When an excess argon atom in a-Ru₅₀Ta₅₀ (in one cell, at the most stable site, with nearby atoms Ta 2.55, Ru 2.63, Ta 2.64, Ta 2.76, Ru 2.89, Ta 2.90, Ta 3.24 Å away, without zero-point energy) is calculated with PBEsol on rescaled r2SCAN geometries (remark: not checked against measurements; a most stable site has a host atom moved to another place, and a lower one may have been missed; a learned potential made the glass), the minimum solution energy per Ar atom, referenced to gaseous Ar is 6.07 eV.

We ran CCSD(T) with measured sublimation enthalpies and rev-vdW-DF2's formation energy of the solid on the reaction TiI4(g) + 5 SiH4(g) → TiSi2(s) + 3 SiH3I(g) + 11/2 H2(g) + 1/2 I2(g) and found that its reaction enthalpy at 298 K is -0.06 eV.

We ran PBEsol ΔSCF on r2SCAN+rVV10 geometries on a surface O atom (bonded to 2 Ga, and to Si of the adsorbate; 0.6 Å below the adsorbate-free surface's top heavy atom) beside the adsorbed product of the step O-H* + Si2Cl6 → O-Si(SiCl3)Cl2* + HCl (SiCl3 = trichlorosilyl) on hydroxylated β-Ga₂O₃(010) surface with 5.8 terminal and 5.8 bridging OH groups per nm² (surface coverage 0.73 nm⁻²) (remark: its lab check passed, but had no case like this; the product may have lower forms) and found that its binding energy Eb of the oxygen 1s level with respect to the vacuum level of the surface without adsorbates (calibrated to one measured line) is 536.29 eV and its oxygen 1s core-electron binding energy shift (ΔCEBE) from the same level in the substrate is 0.52 eV.

We ran DFT-PBEsol on rhodium atoms randomly occupying nickel lattice sites in NiAl (nickel monoaluminide) (space group Pm3̄m) (24% of Ni sites, equivalent to 11.8 per 100 total lattice sites) and found that its mass density is 6.58 g cm⁻³ and its volumetric strain with respect to the ideal crystal with an equal number of sites (error bar of at least 0.5 percentage points) is 3.9 %.

We ran DFT-HSE06 on interstitial H near the interface of amorphous Al2O3 on ZnO(11-20) (0.8 Å into the ZnO from interface 1, bonded to 1 O at charge +1, bonded to 2 Zn at charge -1) (remark: one site in one model) and found that its M_tot (spin) for charge state 0 is 1 Bohr magnetons, its nearest-neighbour distance of the H atom (H–Zn), q = 0 is 1.866 Å, its IAO atomic charge of H for the defect in charge state 0 is -0.11 e and its maximum on-site spin moment from Hirshfeld partitioning, on H, charge state 0 is 0.26 Bohr magnetons.

We ran PBEsol ΔSCF on r2SCAN+rVV10 geometries on an O atom (bonded to H and C, and to Zn of the surface; donating an H bond to O) of intact adsorbed MeOH on unfunctionalized (101̄0) face of ZnO in the wurtzite structure (surface coverage 0.75 nm⁻²) and found that its binding energy Eb of the oxygen 1s level with respect to the vacuum level of the surface without adsorbates (calibrated to one measured line) is 538.08 eV and its oxygen 1s core-electron binding energy shift (ΔCEBE) from the same level in the substrate is 2.46 eV.

When near-interfacial oxygen vacancy in the Si₄O₅N₂/Si(001) system (4.7 Å into the amorphous Si4O5N2 from interface 1, total charge 0, reaction: among the atoms of Si-Si + HF, a step that breaks F-H and forms Si-H and Si-F) is calculated with r2SCAN + transition-state theory with a kT/h prefactor (remark: one path at one site in one model; a more direct path may be much lower; may include a change elsewhere in the stack; the products have a lower arrangement; not checked against measurements), the log10(k_rev/s⁻¹) with zero-point energy correction at 125 °C is -39.0 and the log10(k_rev/s⁻¹) with zero-point energy correction at 400 °C is -17.5.

We ran rev-vdW-DF2 on Al/Ru-terminated RuAl(110) with adsorbed CHCHCC (remark: this method missed its lab check) and found that its formation energy with CH₄(g) and H₂(g) as reference states is 4.52 eV.